DFT results

Q: What does r²SCAN+U give for Mn1 O5 Sc1 Th1 (space group No. 12)?
A: The average volume per atom is 12.8 Å³/atom.

Task: estimate the r²SCAN result for Mn4 Mo1 Ti3 (space group No. 229).
Answer: average volume per atom 13.1 Å³/atom